Within r2SCAN+rVV10, the reaction Ni* + 2 Cl* + CH4(g) → Ni vacancy + NiCl(CH3)(g) + HCl(g) at a top Ni atom (originally bonded to 5 Cl) on (101̄4) NiCl₂ (1.44 nm² cell) (remark: this method missed its lab check on which materials etch) is found to have an energy change of the overall reaction per etched atom of 5.29 eV.
Within optB86b-vdW, a parallel bilayer of WS2 on MoS2 in AbA AbA stacking (sites lettered from the bottom, anions in capitals, strained to a common lattice) (remark: not checked against measurements; sensitive to the choice of valence shells) is found to have a relative stacking energy (AbA BcB set to zero) of 66.86 meV per unit cell and an interlayer spacing d (between the facing atomic planes) of 3.645 Å.
Within PBE0-D3(BJ)/SMD//B3LYP-D4, the aqueous cleavage of the Si-Si bond of SiH2(OH)-SiH2PH2 (a cluster model of phosphorus-doped silicon) by HF2⁻ (3 further explicit waters, etchant at 1 mol/L, associative path) (remark: this method missed its lab check; in ωB97M-V/SMD it lies below a neighboring minimum, so is no barrier from that side) is found to have a relative free energy of TS3 (3 H transfers, 25 °C, isolated reactants = 0) of 47.7 kJ/mol.
the reaction SiH3OH* → SiH2OH* + H* on Ru(10-11) was studied in rev-vdW-DF2 (remark: this method missed its lab check; it probably has a faster way to split; no saddle, as the path falls straight to the products; a reactant or product has no intact minimum; further bonds break past the saddle), where its top of the proposed energy profile, with the gas-phase reactant as the zero of energy equals -2.71 eV.
Within PBEsol on HSE06 geometries, interstitial H (charge +1; 5.7 Å into the amorphous SiO2 from the interface; nearest its centre are H at 0.0 Å, O at 1.0 Å and O at 1.9 Å) in a stack of amorphous SiO₂ with an amorphous HfO₂ overlayer (remark: atoms' shifts narrowly missed their lab check; one small model of the interface) is found to have a defect-induced O 1s BE shift in the initial-state approximation (one atom, 1.0 Å from the defect center) of 3.36 eV, a defect-induced O 1s BE shift in the initial-state approximation (one atom, 1.9 Å from the defect center) of 1.26 eV, a defect-induced Si 2p BE shift in the initial-state approximation (one atom, 2.3 Å from the defect center) of 1.53 eV, a defect-induced Si 2p BE shift in the initial-state approximation (one atom, 2.4 Å from the defect center) of 1.59 eV, a mean defect-induced chemical shift of the oxygen 1s binding energy (initial state, 2 atoms at 2.8 Å from the defect centre) of 1.12 eV and a defect-induced Si 2p BE shift in the initial-state approximation (one atom, 2.9 Å from the defect center) of 0.90 eV.
Within r2SCAN, a Ga atom (bonded to 4 O; 3.25 Å from the defect) at interstitial H (charge -1; as a hydroxyl; nearest metals Zn at 2.4 Å, Zn at 2.4 Å, Zn at 2.4 Å, Ga at 2.9 Å and Zn at 2.9 Å) in amorphous Ga-Zn oxide (Ga:Zn = 1:5) (remark: such values missed their lab check; a learned potential made the glass; metals trap two of the electrons, and in HSE06 such forms are almost never as stable as charge +1) is found to have a ⁷¹Ga C_Q of 10.7 MHz and an asymmetry parameter η of the electric field gradient tensor of 0.70.
Within harmonic transition-state theory on RPBE//rev-vdW-DF2, the reaction Ir(EtCp)(cod)* → Ir(EtCp)* + cod* on Al/Ir-terminated IrAl(110) (cod: 1,5-cyclooctadiene) (remark: the path may rise further; only an estimate, as no saddle converged; the reactant is unbound in this method, so this means little) is found to have a 200 °C forward rate constant, log10(k/s⁻¹) of -6.5, a 300 °C forward rate constant, log10(k/s⁻¹) of -3.3 and a 400 °C forward rate constant, log10(k/s⁻¹) of -1.0.
Within r2SCAN, Ti at a Σ = 11 (332)[11̄0] symmetric tilt GB in body-centred cubic Mo (substituting for Mo 2.5 Å from the boundary plane, one solute atom per 0.93 nm²) (remark: this method missed its lab check) is found to have a dopant or impurity segregation energy, bulk Mo substitutional site as zero (negative if trapped) of 0.18 eV.
F in an interstitial position (Fᵢ) in TiN (titanium nitride) (Fm3̄m) (most stable site, F next to 4 Ti and 4 N, F taken from F2 gas) was studied in PBEsol on rescaled r2SCAN geometries (remark: not checked against measurements), where its solution energy E_sol excluding zero-point energy equals 2.75 eV and its impurity solution energy after r2SCAN zero-point correction equals 2.82 eV.
The reaction NH3(g) → NH2* + H* (dissociative adsorption) at the two atoms of one dimer (bare Ge and bare Ge) on clean germanium (001) surface with a 2×1 reconstruction (2.56 nm² cell) was studied in r2SCAN+rVV10 (remark: not checked against measurements), where its E_ads before reaction (negative = bound) equals -1.20 eV and its reaction energy with the separated reactants as the zero of energy, to the product equals -1.01 eV.
An O atom (bonded to 2 Ga and 1 Zn; to 2 Ga and 2 Zn without the defect; 2.70 Å from the defect) at an O vacancy holding two H (charge 0; as two H on metals; the missing O was bonded to 2 Ga and 1 Zn; nearest metals Ga at 1.7 Å, Ga at 1.9 Å, Zn at 3.4 Å, In at 3.9 Å and Ga at 4.1 Å) in low-density a-InGaZnO₄ (ρ = 5.24 g/cm³) was studied in r2SCAN (remark: such values missed their lab check; a learned potential made the glass), where its ¹⁷O quadrupole coupling constant (C_Q) equals -4.45 MHz and its asymmetry parameter η of the electric field gradient tensor equals 0.67.
A pair made of H in an interstitial position and H in an interstitial position (Hᵢ–Hᵢ) in zircon-type ZrSiO₄ (in its lowest form at each charge) was studied in r2SCAN (remark: the pair may not be bound; not checked against measurements), where its transition level (+2/0) above E_v equals 2.94 eV, its pressure coefficient of the (+2/0) charge transition level with respect to the valence band edge equals -2 meV/GPa and its pressure coefficient of E_C − ε(+2/0) equals 29 meV/GPa.
Within RPBE//r2SCAN+rVV10, the reaction H* + H* → H2(g) (recombinative desorption) at neighbouring atoms of two dimers in one row (Si-H and Si-H) on H-covered Si(001)-2×1, with one P atom as the first atom's partner in its dimer (no H on P, 2.36 nm² cell) (remark: not checked against measurements) is found to have an energy of reaction to the separated products of 2.10 eV, a reaction energy to the adsorbed products, before desorption of 2.12 eV and an energy required to desorb the gaseous product of -0.02 eV.
the gas-phase dissociative electron attachment e⁻ + SiH3(OH) → SiH3⁻ + OH was studied in PBE0-D3(BJ)//ωB97X-D3(BJ) (remark: not checked against measurements), where its reaction threshold energy from thermochemistry at 0 K equals 3.69 eV.
the reaction SiClOC(CH3)(CHC(CH3)(O))* → acac* + SiCl* on Ru/Si-terminated CsCl-type RuSi(110) (acac: acetylacetonate) was studied in optB88-vdW//rev-vdW-DF2 (remark: not checked against measurements), where its surface reaction energy ΔE, each adsorbate in its own cell equals 0.60 eV.
Within transition-state theory on optB88-vdW//r2SCAN+rVV10 (no better than guessing on published processes), the initial uptake of HfCl4 after the inhibitor hexafluoroacetylacetone (enol) (100 Pa; a full layer wherever it stays) on bare W(110) versus amorphous Si₃N₄ with 4.3 NH₂ and 4.3 NH per nm² (precursor at 10 Pa) (remark: r2SCAN+rVV10 missed its lab check on sticking probabilities; first steps on ideal surfaces, not a film's selectivity; one patch of a glass that a learned potential made; the limits are for a further step that takes 1 s or no time; the slab has a lower form; this approach missed its lab check on selectivity; uptake on W(110) is rough) is found to have a lower estimate of log10 of the relative uptake rate, W(110) vs. Si₃N₄, at T = 150 °C of 11.0, a lower estimate of log10 of the relative uptake rate, W(110) vs. Si₃N₄, at T = 250 °C of 6.5, a lower estimate of log10 of the relative uptake rate, W(110) vs. Si₃N₄, at T = 350 °C of 3.5, an upper bound for the uptake rate on W(110) relative to that on Si₃N₄, as log10, at 150 °C of 15.3, an upper bound for the uptake rate on W(110) relative to that on Si₃N₄, as log10, at 250 °C of 13.5 and an upper bound for the uptake rate on W(110) relative to that on Si₃N₄, as log10, at 350 °C of 12.2.
polar orthorhombic (Pca21) HfO2 with Al on 6.25% of the cation sites, Ce on 3.12% of the cation sites and compensating vacancies on 1.56% of the O sites (stress-free, one quasi-random Hf29Al2CeO63 cell) was studied in r2SCAN+rVV10, where its Q_Bader(Al), mean equals 2.60 e, its Q_Bader(Hf), mean equals 2.73 e, its Q_Bader(Ce), mean equals 2.37 e and its Q_Bader(O), mean equals -1.37 e.
The band of the antisymmetric deformation of GeH3 bonded to Si (2 modes per cell) at the reacting site after the step GeH4(g) → GeH3* + H* (at an adatom and the nearest rest atom (bare Si and bare Si)) on clean Si(111)-2×2 with adatoms (1.5 nm² cell) was studied in rev-vdW-DF2 (remark: the product may have lower forms), where its intensity-weighted mean harmonic frequency equals 846 cm⁻¹.
Within r2SCAN+rVV10, a wurtzite Al₀.₆₇Sc₀.₃₃N(0001) capacitor with short-circuited Al(111) electrodes (8 cation planes thick, ordered alloy with zigzag chains of the rarer cation, fcc Al strained to fit the film, abrupt single-domain model, with 1 N removed and 1 O added for each outermost cation at its top interface, polarized toward the top interface, at the interface that the polarization points toward) (remark: not checked against measurements; an electrode reconstructed) is found to have an interlayer spacing between the last cation layer of the film and the first electrode layer of 2.37 Å, an intralayer buckling of the electrode's 1st layer of 0.06 Å, an electrode Bader charge (half nearest the interface) of -1.25 e/nm², a mean O Bader charge (outermost O sites of the film) of -1.70 e and a maximum protrusion of film oxygen beyond the film's outermost cations of -0.85 Å.
The reaction Sn (adatom) + Ga (top layer) → Sn (top layer) + Ga (adatom) (an adatom's exchange into the top layer) on bare GaAs(110) (1.35 nm² cell) was studied in transition-state theory on HSE06-D3(BJ)//r2SCAN+rVV10 (remark: not checked against measurements), where its log10 of the rate coefficient for crossing the barrier, in s⁻¹, at 400 °C equals 3.8, its log10 of the rate coefficient for crossing the barrier, in s⁻¹, at 550 °C equals 5.5 and its log10 of the rate coefficient for crossing the barrier, in s⁻¹, at 700 °C equals 6.6.
A Cl atom (bonded to B, and to Ni of the surface) of intact adsorbed BCl3 on clean NiSi(010) surface (indexed in Pnma with b as the shortest axis) (coverage 0.89 per nm²) was studied in PBEsol ΔSCF on r2SCAN+rVV10 geometries (remark: not checked against measurements; the thin slab distorts; the surface is metastable, as it has a lower form; at best metastable, as a reacted form is lower), where its ΔE_B(Cl 2p3/2) relative to B-bonded Cl in BCl₃ gas with the surface's pre-adsorption work function added equals -2.85 eV.
solid C4H11ClSi (SMILES C[Si](C)(C)CCl) (molecular crystal, space group Pna21, 4 formula units per primitive cell) was studied in PBE0-D4//rev-vdW-DF2 (remark: the same calculation in rev-vdW-DF2 missed its lab check on differences between like compounds), where its magnitude of the static lattice energy (vibrations neglected) equals 55.0 kJ/mol, its Δ_subH at 298 K equals 50.1 kJ/mol and its D4 London dispersion contribution to the sublimation energy (no vibrations) equals 54.5 kJ/mol.
A surface Ir atom (bonded to 9 Ir, and to As of the adsorbate; 1.2 Å below the adsorbate-free surface's top heavy atom) beside intact adsorbed AsH3 on (111) surface of iridium with 25% of its fcc hollows occupied by oxygen in a 2×2 superstructure (coverage 0.98 per nm²) was studied in PBEsol ΔSCF on r2SCAN+rVV10 geometries (remark: its lab check passed, but had no case like this), where its Ir 4f7/2 BE (vs. E_F, one-point calibration to experiment) equals 60.50 eV and its iridium 4f7/2 core-electron binding energy shift (ΔCEBE) from the same level in the substrate equals -0.30 eV.
The reaction Si-N + H2S → Si-SH + H-N of one molecule with one Si-N bond in non-crystalline Si₃N₄ (at one 1.74 Å bond picked as typical, with the attacked Si bonded to 4 N, and the leaving N to 3 Si at angles of 109° and 130° to the bond) was studied in rev-vdW-DF2 on r2SCAN+rVV10 geometries (remark: not checked against measurements; a learned potential made the glass; other bonds change too), where its reactant complex energy with respect to the isolated molecule and the empty glass equals 3.46 eV.